DFT results

H_i point defect near the interface of a-ZrO₂ on a-Al₂O₃, 4.7 Å deep in the amorphous Al₂O₃ measured from interface #2, number of bonds: 1 to O for charge +1 e, 2 to Al for charge -1 e / HSE06 hybrid DFT (remark: one site in one model; one charge is only metastable; its depth differs with its charge; this method missed its lab check; includes rebonding) / vertical charge transition level above the VBM of amorphous ZrO₂ (charge 0 → +1) 0.73 eV / E_relax after vertical transition (0 → +1) 4.79 eV / mass-weighted distortion ΔQ (+1/0) 3.9 amu^½ Å